DFT results

r2SCAN-D4//ωB97X-D3(BJ) run on reaction SiH(OH)(g) + e⁻ → SiH⁻(g) + OH(g) (remark: not checked against measurements) finished: thermochemical onset at 0 K = 3.52 eV
transition-state theory on optB88-vdW//r2SCAN+rVV10 run on a-HfO2 (6.7 OH/nm²), reaction SiMe2(tBu)(NMe2) → SiMe2(tBu)* + NMe2* (with further changes of bonds; SiMe2(tBu)(NMe2) = (tert-butyl)(dimethylamino)dimethylsilane), A = 1.19 nm², P = 10 Pa (remark: r2SCAN+rVV10 missed its lab check on sticking probabilities; a lower path may exist; one patch of a glass that a learned potential made; with estimated vibrations) finished: log10 of the rate constant from the adsorbed state in s⁻¹ at 250 °C = -9.5
DFT (r2SCAN) run on low-density amorphous InGaZnO4 (5.24 g/cm³), O atom (bonded to 1 In, 1 Ga and 1 Zn; 2.98 Å from the defect) at an O vacancy holding one H (charge -1; as H on metal; the missing O was bonded to 2 In, 1 Ga and 1 Zn; nearest metals Zn at 1.8 Å, Ga at 1.9 Å, In at 2.0 Å, In at 2.6 Å and In at 3.8 Å) (remark: not checked against measurements; a learned potential made the glass; it may ionize in a larger cell; metals trap two of the electrons, and in HSE06 such forms are almost never as stable as charge +1; without the cell's charged background, about 0.2 eV higher per unit of positive charge; with the core hole its sign may differ) finished: initial-state O 1s core-level shift (CLS) from the mean O binding energy in the defect-free film = -0.19 eV, O 1s BE shift (initial state only, same atom, defective minus pristine) = -0.45 eV
PBEsol on r2SCAN geometries run on nickel monosilicide [Pnma, orthorhombic], solute Na atoms, rich conditions defined by equilibrium with the elemental solids or by vacancy formation energies falling to zero, other intermetallic or compound phases disregarded (remark: not checked against measurements) finished: Q_int (equilibrium, Ni-rich, from the most stable site) = 4.76 eV, Q_int (equilibrium, Si-rich, from the most stable site) = 3.58 eV
r2SCAN+rVV10 run on rutile TiO2, (001) film strained 25% of the way to the lattice of WO2, space group I-4 (remark: not checked against measurements; its symmetry isn't settled) finished: average distance from Ti to its bonded neighbors = 1.957 angstrom, shortest Ti bond length = 1.893 angstrom, effective CN of Ti atoms = 5.8, largest deviation of Ti from its ideal lattice site = 0.10 angstrom, largest deviation of O from its ideal lattice site = 0.00 angstrom
PBE0-D3(BJ)//ωB97X-D3(BJ) run on product complex of the gas-phase protolysis Rh(Me-amd)(CO)2 + CH3OH → Rh(CH3O)(CO)2 + HMe-amd, singlet; HMe-amd: N,N'-dimethylacetamidine, Me-amd: N,N'-dimethylacetamidinate (remark: not checked against measurements) finished: enthalpy relative to the separated reactants at 298 K = -43.5 kJ/mol
r2SCAN + spin-orbit coupling run on CsCl-type CaHg [Pm-3m], r2SCAN structure finished: ρ₀λ figure of merit in the constant-mean-free-path approximation = 12.2 ×10⁻¹⁶ Ω m²
RPBE//PBE0-D3(BJ) run on gas-phase reaction Zr(N(CH3)2)4 → Zr(N(CH3)2)3(CH3N) + CH3 (remark: not checked against measurements) finished: reaction enthalpy ΔrH at T = 298 K = 280.3 kJ/mol